Computed values

orthorhombic TiRhAs (space group Pnma), manganese incorporated on the titanium sublattice (Mn_Ti), 1 in 8
functional: DFT-HSE06
electronic density of states near the Fermi level (within about 0.4 eV): 0.300 states/eV per atom
spin polarisation of the electronic states near the Fermi level: 14.72 %
net spin magnetisation per cell: 3.206 Bohr magnetons
highest spin moment of any atom: 4.284 Bohr magnetons

tetragonal Zr5TaZn4 (space group P4/mmm)
functional: HISS
electronic density of states near the Fermi level (within about 0.2 eV): 0.425 states/eV per atom

tetragonal LaRu2Ga2B (space group P4/mmm), neutral gallium vacancy (V_Ga), 24-atom cell
functional: r2SCAN+D3(BJ)
electronic density of states near the Fermi level (within about 0.4 eV): 0.424 states/eV per atom

monoclinic Si3Ge2Sn (space group Cm)
functional: DFT-HSE06
theoretical energy gap: 0.7 eV

CsSnBi (space group P63mc)
functional: DFT-PBEsol
remark: without LO-TO splitting
highest-frequency Γ mode without LO–TO splitting: 145 1/cm

LaYNi4Ga2 (space group P-6m2), Cu substituting for Ni (next to 3 Ga, 1 La, 3 Ni and 3 Y), 1 in 16
functional: DFT (LDA)
remark: doubtful: it includes the strain energy of another functional's geometry
substitution energy: 0.3 eV

tetragonal InGaSe2 (space group P4/mmm)
functional: DFT-PBEsol
bulk modulus: 62 GPa

rhombohedral CoAuSn6 (space group R-3), (10-10) surface plane, 9.1 Å film
functional: DFT-HSE06
remark: doubtful: it includes the strain energy of another functional's geometry
surface energy: 0.4 J/m^2

trigonal YIr2O6 (space group P-31m)
functional: DFT (LDA)
remark: not the ground state
theoretical energy gap: 0.0 eV

Zn2SSe (space group I-42d)
functional: DFT-HSE06
theoretical energy gap: 2.9 eV

tetragonal Hf2PtSi2 (space group P4/mbm), (100) surface plane, 12.6 Å film
functional: r2SCAN+SOC
WF: 3.6 eV

Cs3Ag3P2 (space group R-3m), neutral Cs vacancy (14-fold site), 32-atom cell, from the pure elements
functional: DFT (LDA)
remark: doubtful: it includes the strain energy of another functional's geometry
formation energy E_f: 2.4 eV

orthorhombic ZrNiSi (space group Pnma), neutral antisite zirconium on the nickel sublattice (Zr_Ni), 24-atom cell
functional: DFT-r2SCAN
electronic density of states near the Fermi level (within about 0.4 eV): 0.528 states/eV per atom

NaHS (space group R3m), (11-20) surface, 19.9 Å film
functional: PET-MAD-S 1.6 (machine-learned potential)
surface energy: 0.3 J/m^2

chalcopyrite copper aluminium diselenide (space group I-42d), antimony incorporated on the aluminum sublattice (Sb_Al), 1 in 8
functional: DFT-HSE06
theoretical largest spacing between adjacent energy levels near the Fermi level: 1.538 eV
theoretical E_LUMO − E_HOMO: 1.538 eV
measured: undoped CuAlSe2 (chalcopyrite, I-42d): band gap = 2.67 eV

tetragonal Zr2N2O (space group I4/mmm), (101) surface plane, 3.8 Å film
functional: r2SCAN+D3(BJ)-ATM+SOC
ionization energy: 5.3 eV

TaRhGe (space group Pnma), (010) surface, 5.7 Å film
functional: TASK
WF: 4.3 eV

Ca4PdIn (space group C2/c), (010) surface, 13.8 Å film
functional: DFT-PBEsol
WF: 3.0 eV

monoclinic Ca3Sc2HfAs6 (space group C2/m), (010) surface plane, 11.8 Å film
functional: HISS
remark: doubtful: this k-mesh is coarse for a metal
electron affinity (EA): 3.3 eV

Ag5Cu3 (space group P-4m2), neutral Ag vacancy (site 2 of 4), 32-atom cell
functional: DFT-r2SCAN
mean outward displacement of first-shell atoms from the defect site: -0.053 angstrom
maximum host-atom displacement: 0.157 angstrom

huntite-type ErAl3B4O12, neutral boron vacancy (V_B) (site 2 of 2), 40-atom cell
functional: DFT-PBEsol
net spin magnetisation per cell: 9 Bohr magnetons
highest spin moment of any atom: 2.908 Bohr magnetons

triclinic Sn3Ge3Si2C4 (space group P1)
functional: DFT-r2SCAN
formation energy from the elements: 0.6 eV per atom

Ti7PtC5 (space group R-3m), middle pair
functional: DFT-r2SCAN
electronic density of states near the Fermi level (within about 0.4 eV): 0.495 states/eV per atom
E_int of the pair (< 0 for attraction): -0.533 eV

cubic HfMn (space group Fd-3m), molybdenum incorporated on the hafnium sublattice (Mo_Hf), 1 in 12
functional: DFT-PBEsol
remark: doubtful
substitution energy: 0.7 eV

trigonal WMo3S4Se2Te2 (space group P3m1), neutral selenium vacancy (V_Se) (site 2 of 2), 36-atom cell
functional: r2SCAN+D3(BJ)
mean outward displacement of first-shell atoms from the defect site: -0.023 angstrom
maximum host-atom displacement: 0.054 angstrom

trigonal HfTi3C2As2 (space group P3m1), scandium incorporated on the titanium sublattice (Sc_Ti) (site 1 of 3), 1 in 12
functional: DFT-HSE06
electronic density of states near the Fermi level (within about 0.4 eV): 0.432 states/eV per atom

monoclinic Mg2YSi2 (space group P2/m), antimony incorporated on the silicon sublattice (Sb_Si), 1 in 12
functional: DFT-r2SCAN
unit-cell edge length a: 4.205 angstrom
unit cell dimension b: 4.195 angstrom
c-axis lattice parameter: 5.817 angstrom
mean nearest-neighbor distance d_NN of the dopant site: 2.494 angstrom
volume change per atom: 2.128 %

orthorhombic TiRhSi (space group Pnma)
functional: vdW-DF-cx
electronic density of states near the Fermi level (within about 0.4 eV): 0.737 states/eV per atom

monoclinic H2Ti6O13 (space group C2/m), neutral oxygen vacancy (V_O) (site 6 of 7), 42-atom cell, from the pure elements
functional: DFT-r2SCAN
formation energy E_f: 5.6 eV

V3Cr4 (space group R-3), Ti substituting for Cr (next to 8 Cr), 1 in 16
functional: DFT-PBEsol
substitution energy: 0.4 eV

tetragonal CaRhCoP2 (space group I-4m2), (100) surface plane, 5.8 Å film
functional: DFT-r2SCAN
magnetization M: 0.0 μ_B/atom

trigonal NiAgBi2 (space group P-3m1), (11-20) surface plane, 12.9 Å film
functional: r2SCAN+rVV10
remark: doubtful
electronic density of states near the Fermi level (within about 0.2 eV): 0.414 states/eV per atom